Calculated properties

We ran BEEF-vdW on Ta2Re3W2 [No. 8] and found that its computed bandgap energy is 0.0 eV.
We ran r2SCAN+SOC on the (001) surface of LaRuIn4 [Pmma] (22.2 Å film) and found that its computed bandgap energy is 0.0 eV.
When ZrHf2Se5S [No. 8] is calculated with HSE06+D3(BJ), the computed bandgap energy is 1.2 eV.
When In2Ga4Te5Se [Cm] is calculated with HSE06+D3(BJ), the computed bandgap energy is 1.5 eV.